Simulation summary

tetragonal SnMgK$_2$Te$_4$ in I$\bar{4}$2m, (100) surface plane, 12.8 Å thick film | HSE06 | E$_{vac}$ − E$_{CBM}$: 3.93 eV
orthorhombic Ni$_2$VTiSi$_2$Ge$_2$ in Fmmm | r2SCAN+rVV10 | density of electronic states g(E) within roughly 0.4 eV on either side of the Fermi level: 0.577 states/eV per atom
trigonal Sn$_2$HfSe$_6$ in P$\bar{3}$1m, ultrathin sheet, 2-layer stack | HSE12s | E$_{vac}$ − E$_{VBM}$: 6.79 eV
ZnO in F-43m, Co substituting for Zn, 1 in 16 | PBEsol | ΔE$_{sub}$: 1.87 eV